Calculated properties

Q: What does r²SCAN give for HgZnSe2 (space group P3m1) ((0001) plane strained biaxially by -0.5%)?
A: The strain energy per atom is 0.380 meV per atom and the average in-plane stress (tensile positive) is -0.463 GPa.

Task: estimate the PET-OMAD-S (machine-learned potential) result for LiNi2Sn (space group Fm-3m) ((110) plane strained biaxially by -1%).
Answer: strain energy per atom 1.656 meV per atom and average in-plane stress (tensile positive) -2.096 GPa